Calculated properties

an isolated pair of neutral Li and I atoms (lowest electronic state found, spin-unrestricted) was studied in scalar-relativistic r2SCAN, where its S² expectation value at an internuclear distance of 1.4 Å equals 0.00, its S² expectation value at an internuclear distance of 1.5 Å equals 0.00, its S² expectation value at an internuclear distance of 1.6 Å equals 0.00, its S² expectation value at an internuclear distance of 1.8 Å equals 0.00 and its S² expectation value at an internuclear distance of 2 Å equals 0.00.
Al(CH3CH(CH2)CH3)3 adsorbed on Al/Ni-terminated NiAl(110) was studied in RPBE//rev-vdW-DF2 (remark: the same calculation in rev-vdW-DF2 missed its lab check; some starts fell apart, so it may be short-lived), where its adsorption energy ΔE_ads (exothermic negative) equals 0.62 eV and its formation energy E_f with respect to solid aluminum and gaseous CH4 and H2 equals 10.27 eV.
interstitial N at the (011) twin boundary in MnP-type NiSi (3.01 solute atoms per nm²) was studied in r2SCAN + Landauer transport (remark: this method missed its lab check on pure metals' clean boundaries; the solute changed the boundary's structure; may not be converged), where its change in specific resistance relative to the clean grain boundary equals 0.13 fΩ m², its specific resistance equals 1.97 fΩ m², its mean electron reflectance equals 52.6 % and its specific Landauer conductance (per unit area) equals 0.2674 ×10¹⁵ S/m².
Within B2GP-PLYP-D3(BJ)//ωB97X-D3(BJ), the gas-phase ion-pair formation e⁻ + Si(O)MeF → SiMeF⁺ + O⁻ + e⁻ (remark: not checked against measurements) is found to have a thermochemical threshold E_th(0 K) of 13.54 eV.
polar orthorhombic (Pca21) HfO2 with 6.25% Si on the cation sites, the dopants filling adjacent cation planes in turn, normal to the b axis (stress-free, Hf30Si2O64 cell, uniform polarization reversal with the polar and spacer layers swapping roles) was studied in r2SCAN+rVV10 (remark: this method missed its lab check; real films switch at far lower fields), where its E_c (intrinsic, max. path slope, forward) equals 2.6 MV/cm and its intrinsic coercive field from max. dE/dP along the path, backward switching equals 7.1 MV/cm.
Within LAK on r2SCAN geometries, an In atom (with a share of the trapped electrons; neighbours O at 2.15, 2.25, 2.29 and 2.31 Å; nearest metal Zn at 2.88 Å; 2.98 Å from the defect) at interstitial H (charge -1; as a hydroxyl; nearest metals Zn at 2.3 Å, Ga at 2.3 Å, Ga at 2.5 Å, Ga at 2.6 Å and Zn at 2.9 Å) in non-crystalline InGaZnO4 (remark: such values missed their lab check, which had only other elements; a learned potential made the glass; it may ionize in a larger cell; metals trap two of the electrons, and in HSE06 such forms are almost never as stable as charge +1) is found to have a ¹¹⁵In NMR quadrupolar coupling parameter C_Q of -287 MHz and an asymmetry parameter of the nuclear quadrupole interaction of 0.44.
Within r2SCAN ΔSCF on r2SCAN+rVV10 geometries, a surface O atom (bonded to H and Si, and to Zr of the adsorbate; level with the adsorbate-free surface's top heavy atom) beside the adsorbed product of the step O-Zr(C5H5)(NMe2)2* + H → O-Zr(C5H5)(NMe2)* + HNMe2 (earlier: ZrCp(NMe2)3 binds at O-H and loses NMe2 as HNMe2) on (101)-oriented α-cristobalite SiO2 with a single-silanol surface concentration of 4.9 × 10¹⁴ cm⁻² (coverage 0.61 per nm²) (remark: its lab check passed, but had no case like this; the product may have lower forms; less sure, as electrons probably drifted into a level that the hole pulls down) is found to have an O 1s BE (vs. E_vac of the adsorbate-free surface, one-point calibration to experiment) of 539.19 eV, a XPS chemical shift of O 1s from the substrate component of 1.22 eV and a screening component of the substrate-referenced oxygen 1s binding-energy shift of -0.02 eV.
a free-standing (011) slab of polar orthorhombic (Pca21) ZrO2 with 8 cation layers (polar axis c, in-plane lattice relaxed, with areas as cut, with 1 × (OH⁻ added on the positive face and H⁺ added on the negative face) per 38 Å² cell) was studied in PBEsol on r2SCAN+rVV10 geometries (remark: not checked against measurements; rough, as the bare film leaves this phase), where its total-energy change per pair of compensating surface charges, relative to the bare film, with H2O consumed (negative if favored) equals 0.590 eV.
A surface Cu atom (bonded to 9 Cu, and to N of the adsorbate; 0.1 Å above the adsorbate-free surface's top heavy atom; one of 2 alike) beside intact adsorbed ethylenediamine on bare Cu(111) (coverage 1.14 per nm²) was studied in r2SCAN+rVV10, where its smallest bonded Cu–Cu distance equals 2.54 Å, its longest Cu–Cu bond length equals 2.58 Å and its Cu–N(ads) bond length equals 2.11 Å.
Within HSE06 on r2SCAN geometries, an O atom (bonded to 3 In and 1 Ga at 1.99 to 2.21 Å) in amorphous In-Ga oxide (In:Ga = 3:1) (defect-free, quenched sample 1) (remark: such values missed their lab check; a learned potential made the glass) is found to have a ¹⁷O C_Q of -2.11 MHz.
Within r2SCAN on r2SCAN+rVV10 geometries, intact adsorbed iPrOH on pristine AlN(10-10) (coverage 1.08 per nm²) (remark: at best metastable, as a reacted form is lower) is found to have a vacuum-level shift upon adsorption (vs. the adsorbate-free surface) of -1.20 eV.
The band of the rock of SiH3 bonded to Ge (2 modes per cell) at the reacting site after the step SiH3Cl(g) → SiH3* + Cl* (at neighbouring atoms of two dimers in one row (bare Ge and bare Ge)) on otherwise H-covered Si(001)-2×1 (2.4 nm² cell) was studied in DFT (PBEsol) (remark: not checked against measurements; the product may have lower forms), where its I_IR per cell (E ⊥ surface) equals 0.8 km/mol.